Computed values

- α-PbO2-type TiO2 with 2 N for O and 1 O vacancy in 8 formula units, most favorable arrangement found, no external stress: r²SCAN+rVV10 (remark: this method missed its lab check; the α-PbO2-type cell is partly reconstructed; these methods wrongly put other TiO2 phases below rutile; the α-PbO2-type cell's phonons weren't tested) energy relative to the rutile phase -22.7 meV per formula unit
- a-HfO2 with a surface OH coverage of 6.7 per nm², reaction O-H* + TiCl4 → O-TiCl3* + HCl, supercell area of 1.19 nm²: r²SCAN+rVV10 (remark: one patch of a glass that a learned potential made) H-Cl distance at the transition state (a bond that the reaction forms) 1.63 Å, Ti-O distance at the transition state (a bond that the reaction forms) 1.84 Å, O-H distance at the transition state (a bond that the reaction breaks) 1.13 Å, Ti-Cl distance at the transition state (a bond that the reaction breaks) 3.30 Å, lower bound on the transition state's imaginary frequency 111 cm-1, zero-point correction to the transition-state energy (relative to the separated reactants) -0.06 eV
- adsorbate-free Al(111), etch step Cl2(g) → 2 Cl (each on 1 Al) (Cl2 breaking its Cl-Cl bond), cell area 1.10 nm²: r²SCAN+rVV10 (remark: not checked against measurements; no saddle was found) activation barrier (from the start of the path) 0.00 eV
- amorphous Ga-Zn-O with Ga:Zn = 2:1, Ga atom (bonded to 4 O; 3.96 Å from the defect) at interstitial H (charge +1; as a hydroxyl; nearest metals Ga at 2.4 Å, Zn at 2.5 Å, Ga at 2.7 Å, Ga at 2.8 Å and Zn at 2.8 Å): LAK on r²SCAN geometries (remark: such values missed their lab check; a learned potential made the glass) quadrupole coupling C_Q of ⁷¹Ga -8.4 MHz
- monoclinic zirconia, P_Zr defect: r²SCAN with HSE06 band edges (remark: the host's gap may be too narrow; this method missed its lab check) transition level above valence band (+1/-1) 3.22 eV, transition level below conduction band (+1/-1) 1.99 eV
- hexagonal La2O3 (P-3m1), Zn on La's site next to a vacancy of La, in the lowest form on its migration path: DD-r²SCAN (remark: the pair may not be bound; a rival form or path lies close; not checked against measurements) lowest principal value of the elastic dipole (positive if it expands the crystal) (charge -4, Fermi level at the valence band top) -1.0 eV, middle principal value of the elastic dipole (positive if it expands the crystal) (charge -4, Fermi level at the valence band top) 3.6 eV, highest principal value of the elastic dipole (positive if it expands the crystal) (charge -4, Fermi level at the valence band top) 4.3 eV
- the gas-phase ion-pair formation e⁻ + SiCpH → SiCp⁺ + H⁻ + e⁻: CCSD(T)//ωB97X-D3(BJ) (remark: not checked against measurements) thermochemical threshold energy at 0 K 7.35 eV
- two-atom system of uncharged Ge and Tl in free space, for the lowest-energy unrestricted determinant found: scalar-relativistic r²SCAN net number of unpaired spins (0.4 Å apart) 1, net number of unpaired spins (0.45 Å apart) 1, net number of unpaired spins (0.5 Å apart) 1, net number of unpaired spins (0.6 Å apart) 1, net number of unpaired spins (0.7 Å apart) 1, net number of unpaired spins (0.8 Å apart) 1
- (Mg, Ti)-codoped w-AlN with Mg on 12.5% and Ti on 12.5% of cation sites, fully relaxed, single Al36Mg6Ti6N48 SQS: r²SCAN+rVV10 effective coordination number of Al 3.9, mean bond length of Al 1.892 Å, effective coordination number of Ti 3.9, mean bond length of Ti 1.922 Å, effective coordination number of Mg 3.9, mean bond length of Mg 2.044 Å
- gaseous WO2(OEt)2, name: diethoxodioxotungsten: binary-encounter-Bethe (BEB) theory on Hartree-Fock orbitals with an ωB97M-V threshold (remark: not checked against measurements; Hartree-Fock's electronic state may differ from DFT's) total electron-impact ionization cross section at 12 eV 0.121 Å², total electron-impact ionization cross section at 15 eV 0.975 Å², total electron-impact ionization cross section at 20 eV 4.51 Å², total electron-impact ionization cross section at 30 eV 10.7 Å², total electron-impact ionization cross section at 50 eV 16.7 Å², total electron-impact ionization cross section at 70 eV 18.6 Å²
- clean (111) surface of iridium, C atom (bonded to 2 H and C, and to Ir of the surface; one of 2 alike) of intact adsorbed C2H4, surface concentration Γ = 0.98 nm⁻²: r²SCAN ΔSCF on r²SCAN+rVV10 geometries core-level C 1s binding energy (from the Fermi level, calibrated to one measured line) 282.95 eV
- unpassivated silicon (100) in the p(2×2) tilted-dimer structure, surface Si atom (bonded to 2 Si, and to Cl and P of the adsorbate; 0.1 Å below the adsorbate-free surface's top heavy atom) beside reacted PCl3 (split into P (on Si) and 3 × Cl (on Si)), surface concentration Γ = 0.85 nm⁻²: r²SCAN+rVV10 (remark: other products may be lower) bond length Si-Si 2.36 Å, bond length Si-Cl (to the adsorbate) 2.10 Å, bond length Si-P (to the adsorbate) 2.21 Å
- C2H4 on Si-CH3-terminated α-cristobalite SiO2(101) (4.9 Si-CH3 per nm²), adsorbed as the whole molecule, 0.61 per square nanometre: RPBE-D3//r²SCAN+rVV10 (remark: not checked against measurements) adsorption energy (negative if bound) -0.24 eV
- F-loss channel forming RhCl⁻ in DEA to gaseous RhFCl: CCSD(T)//ωB97X-D3(BJ) (remark: not checked against measurements) thermochemical threshold energy at 0 K 2.47 eV
- a Si dangling bond (backed by two Ge and one O) with added H near the interface of HfO2/SiO2 on Si0.75Ge0.25(001) strained to Si, 0.4 Å into the Si0.75Ge0.25 from interface 4, the lower (001) face of Si0.75Ge0.25 against SiO2: DFT-r2SCAN (remark: one site in one model; a lower structure may be missing; the same calculation in HSE06 missed its lab check) binding energy (positive if bound) relative to a free H atom (charge 0 before and after) 3.66 eV, binding energy (positive if bound) relative to a free H atom (Fermi level at the VBM of Si0.75Ge0.25) 3.66 eV, binding energy (positive if bound) relative to a free H atom (Fermi level at mid-gap of Si0.75Ge0.25) 3.66 eV, binding energy (positive if bound) relative to a free H atom (Fermi level at the CBM of Si0.75Ge0.25) 3.57 eV
- bare RuAl(110), C atom (bonded to 3 H and N; one of 3 alike) of intact adsorbed AlH3(NMe3), coverage 1.00 per nm²: r²SCAN+rVV10 (remark: partly dissociated, with a bond stretched by over 18%) bond length C-H 1.09 Å, bond length C-N 1.48 Å, height above the adsorbate-free surface's top heavy atom 4.5 Å
- the reaction Rh(acac)3* → Rh(CH3C(O)CHC(CH2)O)(acac)2* + H* on Rh(111) precovered with 2.5 CH3 per nm², 1.57 nm² cell, acac: acetylacetonate: rev-vdW-DF2 (remark: the search may have missed a lower arrangement of the layer) C-H distance in the transition state (breaking bond) 1.41 Å, magnitude of the transition state's imaginary frequency (rigid slab) 677 cm-1, net Bader charge on the adsorbate in the transition state -0.50 e, zero-point correction to the forward barrier -0.14 eV
- clean Si(001)-(2×1) modelled with a four-dimer supercell, neutral Sn atom on Si's site, surface supercell of 1.18 nm²: r²SCAN+rVV10 (remark: this method missed its lab check) segregation energy from the ninth atomic layer to the top atomic layer (negative if favourable) -0.98 eV, segregation energy from the ninth atomic layer to the second atomic layer (negative if favourable) -0.29 eV, segregation energy from the ninth atomic layer to the third atomic layer (between the dimer rows) (negative if favourable) -0.33 eV, segregation energy from the ninth atomic layer to the third atomic layer (under a dimer row) (negative if favourable) -0.13 eV, segregation energy from the ninth atomic layer to the fourth atomic layer (between the dimer rows) (negative if favourable) -0.23 eV, segregation energy from the ninth atomic layer to the fourth atomic layer (under a dimer row) (negative if favourable) 0.14 eV
- the intermediate in the aqueous cleavage of the Si-Si bond of Si(OH)3-SiH3 (a cluster model of silicon) by two HF, 3 further explicit waters, etchant at 1 mol/L, its parts already together, associative path; at this point: adduct: ωB97M-V/SMD//B3LYP-D4 Si-Si Wiberg bond order (bond to the leaving group) 0.89, intrinsic atomic orbital charge on the central Si 1.56 e, intrinsic atomic orbital charge on the leaving Si 0.28 e, Si-F Wiberg bond order (new bond) 0.48
- α-tellurium dioxide, Cl_O defect: DFT-r2SCAN distance from the Cl atom to its nearest neighbour, Te (charge +1) 2.49 Å, displacement of the Cl atom from the lattice site (charge +1) 0.26 Å, distance from the Cl atom to its nearest neighbour, Te (charge -1) 2.55 Å, displacement of the Cl atom from the lattice site (charge -1) 0.31 Å
- H3O⁺-mediated Si–O bond hydrolysis in Si(OH)2F–OSiH3 (SiO2 cluster model) in aqueous solution, 1 further explicit water, etchant at 1 mol/L, associative path: PBE0-D3(BJ)/SMD//B3LYP-D4 (remark: this method missed its lab check; a structure keeps a stray imaginary mode; with so few waters the separated reactants lie too high, so the etchant seems too reactive) Gibbs energy of the second transition state relative to the separated reactants (Si-O breaks and H transfer, 25 °C) 84.8 kJ/mol
- Al2O3/Al0.25Ga0.75N(0001) interface, O vacancy (charge 0; 1.1 Å into the amorphous Al2O3 from the interface at the N face (000-1) of Al0.25Ga0.75N; nearest its centre are N at 0.2 Å, Al at 1.7 Å and Al at 1.7 Å) in a stack: PBEsol on HSE06 geometries (remark: atoms' shifts narrowly missed their lab check; one small model of the interface; the glass has partly ordered; atoms move off their sites) initial-state O 1s binding-energy shift caused by the defect (one atom 2.9 Å from the defect's centre, the higher in value of 2 sorts there) 0.38 eV, initial-state O 1s binding-energy shift caused by the defect (one atom 3.1 Å from the defect's centre, the lower in value of 2 sorts there) -0.20 eV, initial-state O 1s binding-energy shift caused by the defect (one atom 3.1 Å from the defect's centre, the higher in value of 2 sorts there) 0.12 eV, initial-state O 1s binding-energy shift caused by the defect (one atom 3.2 Å from the defect's centre) 0.23 eV, initial-state Ga 2p binding-energy shift caused by the defect (one atom 3.2 Å from the defect's centre) 0.43 eV, initial-state O 1s binding-energy shift caused by the defect (one atom 3.3 Å from the defect's centre, the lower in value of 2 sorts there) -0.13 eV
- amorphous indium gallium zinc oxide (In:Ga:Zn = 1:1:2 in atomic ratio) with interstitial oxygen, charge 0, as a peroxide ion, with O bonded to Zn at 1.96 Å, In at 2.16 Å, and O bonded to Zn at 2.00 Å, Zn at 2.25 Å: DFT-r2SCAN (remark: a learned potential made the glass) O-O bond length 1.479 Å, highest harmonic wavenumber of the defect's atoms, with the host held 883 cm-1, mean Bader charge of that O -0.70 e
- dissociation step *CH2C(C)O → *CH2CO + *C on the (10-15) facet of Ru: harmonic transition-state theory on RPBE//rev-vdW-DF2 log10 of the forward rate constant in s⁻¹ (200 °C) -0.4, log10 of the forward rate constant in s⁻¹ (300 °C) 2.1, log10 of the forward rate constant in s⁻¹ (400 °C) 3.9, log10 of the backward rate constant in s⁻¹ (300 °C, per site at unit coverages) 7.7